{"formula": "Ta2AlC", "sg": "P63/mmc", "case": "Re migration by the vacancy mechanism, on Al's site, paired with a vacancy of Al", "xc": "r2SCAN", "remark": "not checked against measurements; activation energies built on it missed their lab check", "migration barrier (within the (001) plane) [eV]": 1.46, "top of the highest hop in which the guest moves (above the lowest guest-vacancy pair) [eV]": 1.46}
{"formula": "diffusion of the pair of substitutional Ti and a vacancy on Si sites in bulk C11b WSi2", "xc": "RPBE", "remark": "not checked against measurements", "migration barrier [eV]": 1.17}
{"formula": "hexagonal MoP", "sg": "P6̄m2, #187", "case": "vacancy-mediated gold diffusion, substitutional on the Mo site, paired with V_Mo", "xc": "optB86b-vdW on r²SCAN geometries", "remark": "not checked against measurements; a structure wasn't relaxed in its final electronic state; a saddle isn't fully relaxed; activation energies built on it missed their lab check", "migration barrier (within the (001) plane) [eV]": 3.90, "upper bound on the migration barrier (in all three dimensions) [eV]": 5.50, "top of the highest hop in which the guest moves (above the lowest guest-vacancy pair) [eV]": 0.26}
{"formula": "cubic HfN", "sg": "Fm3̄m, #225", "case": "diffusion of interstitial germanium", "xc": "RPBE on r²SCAN geometries", "remark": "not checked against measurements", "migration barrier (in all three dimensions) [eV]": 3.10, "solution energy at the highest saddle (against bulk Ge) [eV]": 11.29}
{"formula": "ZrB2", "sg": "P6/mmm", "case": "Si migration by the vacancy mechanism, on Zr's site, paired with a vacancy of Zr", "xc": "PBEsol on r²SCAN geometries", "remark": "not checked against measurements; activation energies built on it missed their lab check", "migration barrier (within the (001) plane) [eV]": 4.57, "upper bound on the migration barrier (in all three dimensions) [eV]": 8.48, "top of the highest hop in which the guest moves (above the lowest guest-vacancy pair) [eV]": 4.57}
{"formula": "rutile SnO₂", "case": "diffusion of interstitial zirconium, path: the lowest for long-range travel along one line, charge +4", "xc": "PBEsol", "remark": "not checked against measurements", "migration barrier [eV]": 1.18, "migration volume (positive if pressure raises the barrier) [Å³]": 1.7, "slope of the migration barrier with tensile biaxial strain in the (001) plane [meV/%]": -128, "slope of the migration barrier with tensile strain under uniaxial stress along [100] [meV/%]": -25}
{"formula": "c-boron nitride", "case": "vacancy-mediated Zn diffusion on the B sublattice, path: the lowest for long-range travel, charge -4", "xc": "PBEsol", "remark": "the pair may not be bound; not checked against measurements", "migration barrier [eV]": 3.04, "migration volume (positive if pressure raises the barrier) [Å³]": 0.5, "slope of the migration barrier with tensile biaxial strain in the (001) plane (minimum over orientations) [meV/%]": -138, "slope of the migration barrier with tensile biaxial strain in the (001) plane (maximum over orientations) [meV/%]": 156, "slope of the migration barrier with tensile strain under uniaxial stress along [110] (minimum over orientations) [meV/%]": -87, "slope of the migration barrier with tensile strain under uniaxial stress along [110] (maximum over orientations) [meV/%]": 84}
{"formula": "diffusion of the Al self-interstitial along the coincidence interface of NiAl(110) with N-terminated wurtzite AlN(000-1)", "case": "commensurate 8:11 interface supercell, rotated 12.4°, AlN strained 3.7%/-2.7%", "xc": "r2SCAN", "remark": "this method missed its lab check; an idealized interface; the defect's lowest form includes an antisite, and might come apart; may depend on the cell's width", "migration barrier (along [1-10]) [eV]": 1.93}
{"formula": "Al", "sg": "Fm-3m", "case": "W migration by the vacancy mechanism, on Al's site, paired with a vacancy of Al", "xc": "r2SCAN", "remark": "not checked against measurements", "migration barrier (in all three dimensions) [eV]": 2.76, "top of the highest hop in which the guest moves (above the lowest guest-vacancy pair) [eV]": 2.76, "solute-vacancy binding energy (positive if they attract) [eV]": 0.06}
{"formula": "cubic OsAl", "sg": "Pm3̄m, #221", "case": "vacancy-mediated titanium diffusion, from substitutional Ti on the Os sublattice plus an Os vacancy, the most stable pair having Ti on an Al site", "xc": "RPBE on r²SCAN geometries", "remark": "not checked against measurements; an upper bound; activation energies built on it missed their lab check", "migration barrier (in all three dimensions) [eV]": 3.08, "top of the highest hop in which the guest moves (above the lowest guest-vacancy pair) [eV]": 1.70}
{"formula": "hexagonal VN", "sg": "P6̄m2, #187", "case": "vacancy-mediated calcium diffusion, on the V sublattice, in a pair with one V vacancy", "xc": "optB86b-vdW on r²SCAN geometries", "remark": "not checked against measurements; a structure wasn't relaxed in its final electronic state; activation energies built on it missed their lab check", "migration barrier (within the (001) plane) [eV]": 2.61, "upper bound on the migration barrier (in all three dimensions) [eV]": 2.87, "top of the highest hop in which the guest moves (above the lowest guest-vacancy pair) [eV]": 0.60}
{"formula": "diffusion of the interstitial O in bulk C11b MoSi2", "xc": "r2SCAN", "remark": "not checked against measurements", "migration barrier [eV]": 0.86}
{"formula": "cubic Ta", "sg": "Im3̄m, #229", "case": "vacancy-mediated antimony diffusion, substitutional on the Ta site, paired with V_Ta", "xc": "r2SCAN", "remark": "not checked against measurements", "migration barrier (in all three dimensions) [eV]": 1.02, "top of the highest hop in which the guest moves (above the lowest guest-vacancy pair) [eV]": 0.66, "solute-vacancy binding energy (positive if they attract) [eV]": 0.47}
{"formula": "rutile GeO2", "sg": "P42/mnm", "case": "Br migration by the interstitial mechanism, path: the lowest for long-range travel, charge -1", "xc": "PBEsol", "remark": "not checked against measurements", "migration barrier [eV]": 0.80}
{"formula": "hexagonal Zr", "sg": "P6₃/mmc, #194", "case": "vacancy-mediated hafnium diffusion, substitutional on the Zr site, paired with V_Zr", "xc": "PBEsol on r²SCAN geometries", "remark": "not checked against measurements", "migration barrier (within the (001) plane) [eV]": 0.73, "upper bound on the migration barrier (in all three dimensions) [eV]": 0.85, "top of the highest hop in which the guest moves (above the lowest guest-vacancy pair) [eV]": 0.73, "solute-vacancy binding energy (positive if they attract) [eV]": 0.01}
{"formula": "cubic Al₃Sc", "sg": "Pm3̄m, #221", "case": "vacancy-mediated potassium diffusion, substitutional on the Al site, paired with V_Al", "xc": "RPBE on r²SCAN geometries", "remark": "not checked against measurements; activation energies built on it missed their lab check", "migration barrier (in all three dimensions) [eV]": 1.65, "top of the highest hop in which the guest moves (above the lowest guest-vacancy pair) [eV]": 1.65}
{"formula": "C-type Y₂O₃", "case": "migration of the Be_Y–v_Y pair, path: the lowest for long-range travel, charge -4", "xc": "HSE06", "remark": "the pair may not be bound; not checked against measurements", "migration barrier [eV]": 2.34}
{"formula": "cubic HfC", "sg": "Fm3̄m, #225", "case": "diffusion of interstitial sodium", "xc": "optB86b-vdW on r²SCAN geometries", "remark": "not checked against measurements", "migration barrier (in all three dimensions) [eV]": 1.18, "solution energy at the highest saddle (against bulk Na) [eV]": 9.96}
{"formula": "theta-Al₂O₃", "sg": "C2/m, #12", "case": "diffusion of interstitial tantalum, path: the lowest for long-range travel along one line, charge +2", "xc": "r2SCAN", "remark": "not checked against measurements", "migration barrier [eV]": 1.67}
{"formula": "hexagonal NbN", "sg": "P6̄m2, #187", "case": "vacancy-mediated silver diffusion, substitutional on the Nb site, paired with V_Nb", "xc": "optB86b-vdW on r²SCAN geometries", "remark": "not checked against measurements; activation energies built on it missed their lab check", "migration barrier (within the (001) plane) [eV]": 2.54, "upper bound on the migration barrier (in all three dimensions) [eV]": 3.68, "top of the highest hop in which the guest moves (above the lowest guest-vacancy pair) [eV]": 1.46}
{"formula": "ZrN", "sg": "Fm-3m", "case": "Sc migration by the vacancy mechanism, on Zr's site, paired with a vacancy of Zr", "xc": "optB86b-vdW on r²SCAN geometries", "remark": "not checked against measurements; activation energies built on it missed their lab check", "migration barrier (in all three dimensions) [eV]": 4.46, "top of the highest hop in which the guest moves (above the lowest guest-vacancy pair) [eV]": 3.80}
{"formula": "TaB2", "sg": "P6/mmm", "case": "Au migration by the interstitial mechanism", "xc": "optB86b-vdW on r²SCAN geometries", "remark": "not checked against measurements", "migration barrier (within the (001) plane) [eV]": 3.89, "upper bound on the migration barrier (in all three dimensions) [eV]": 5.11, "solution energy at the highest saddle (against bulk Au) [eV]": 12.57, "energy of the true interstitial above the lowest form, where it takes a host atom's site [eV]": 4.98, "migration barrier as a true interstitial, never resting on a host atom's site [eV]": 0.13}
{"formula": "cubic Mo", "sg": "Im3̄m, #229", "case": "vacancy-mediated osmium diffusion, substitutional on the Mo site, paired with V_Mo", "xc": "PBEsol on r²SCAN geometries", "remark": "not checked against measurements", "migration barrier (in all three dimensions) [eV]": 1.23, "top of the highest hop in which the guest moves (above the lowest guest-vacancy pair) [eV]": 1.23, "solute-vacancy binding energy (positive if they attract) [eV]": 0.37}
{"formula": "MoN", "sg": "Pnma", "case": "Fe migration by the vacancy mechanism, on Mo's site, paired with a vacancy of Mo, axes b < c < a", "xc": "r2SCAN", "remark": "not checked against measurements; the perfect host can distort, which makes this less sure; activation energies built on it missed their lab check", "migration barrier (along [010]) [eV]": 2.34, "upper bound on the migration barrier (within the (100) plane) [eV]": 2.68, "upper bound on the migration barrier (in all three dimensions) [eV]": 3.04, "top of the highest hop in which the guest moves (above the lowest guest-vacancy pair) [eV]": 1.28}
{"formula": "zinc-blende InP", "sg": "F-43m", "case": "Ga migration by the interstitial mechanism, path: the lowest for long-range travel, charge +1", "xc": "HSE06", "migration barrier [eV]": 1.15}
{"formula": "trigonal Ni₂Al₃", "sg": "P3̄m1, #164", "case": "vacancy-mediated gold diffusion, substitutional on the Al site, paired with V_Al", "xc": "RPBE on r²SCAN geometries", "remark": "not checked against measurements; activation energies built on it missed their lab check", "migration barrier (within the (001) plane) [eV]": 0.94, "upper bound on the migration barrier (in all three dimensions) [eV]": 1.62, "top of the highest hop in which the guest moves (above the lowest guest-vacancy pair) [eV]": 0.94}
{"formula": "RuSi", "sg": "Pm-3m", "case": "Na migration by the vacancy mechanism, on Si's site, paired with a vacancy of Si", "xc": "optB86b-vdW on r²SCAN geometries", "remark": "not checked against measurements; activation energies built on it missed their lab check", "migration barrier (in all three dimensions) [eV]": 2.20, "top of the highest hop in which the guest moves (above the lowest guest-vacancy pair) [eV]": 2.20}
{"formula": "NbAl3", "sg": "I4/mmm", "case": "Na migration by the vacancy mechanism, on Al's site, paired with a vacancy of Al", "xc": "RPBE on r²SCAN geometries", "remark": "not checked against measurements; an upper bound; activation energies built on it missed their lab check", "migration barrier (within the (001) plane) [eV]": 1.21, "upper bound on the migration barrier (in all three dimensions) [eV]": 1.67, "top of the highest hop in which the guest moves (above the lowest guest-vacancy pair) [eV]": 0.62}
{"formula": "W2N", "sg": "I41/amd", "case": "Pd migration by the interstitial mechanism", "xc": "r2SCAN", "remark": "not checked against measurements; the host's order may not be its lowest; the ideal crystal is unstable in this method; a lower, disordered structure isn't counted", "migration barrier (within the (001) plane) [eV]": 2.15, "migration barrier (in all three dimensions) [eV]": 2.29, "solution energy at the highest saddle (against bulk Pd) [eV]": 7.78}
{"formula": "rock-salt TaC", "case": "migration of the In_Ta–v_Ta pair, path: the lowest for long-range travel", "xc": "r2SCAN", "remark": "not checked against measurements", "migration barrier [eV]": 5.24}
{"formula": "hexagonal Ti₃SiC₂", "sg": "P6₃/mmc, #194", "case": "vacancy-mediated manganese diffusion, substitutional on the Si site, paired with V_Si", "xc": "r2SCAN", "remark": "not checked against measurements; activation energies built on it missed their lab check", "migration barrier (within the (001) plane) [eV]": 0.75, "top of the highest hop in which the guest moves (above the lowest guest-vacancy pair) [eV]": 0.75}
{"formula": "TiAlN2", "sg": "I41/amd", "case": "Pd migration by the interstitial mechanism, an ordered alloy", "xc": "PBEsol on r²SCAN geometries", "remark": "not checked against measurements", "migration barrier (along [100]) [eV]": 1.67, "migration barrier (in all three dimensions) [eV]": 1.76, "solution energy at the highest saddle (against bulk Pd) [eV]": 10.56}